Computed values

[HSE06 on r2SCAN geometries] amorphous InGaZnO4 (cooled at 3 K/ps), Zn atom (bonded to 3 O; to 4 O without the defect; 1.77 Å from the defect) at an O vacancy (charge 0; the missing O was bonded to 1 Ga and 3 Zn; nearest metals Ga at 1.6 Å, Zn at 1.8 Å, Zn at 1.8 Å, Zn at 3.1 Å and Ga at 3.4 Å) (remark: such values missed their lab check; a learned potential made the glass): QCC C_Q for Zn-67 = 21.3 MHz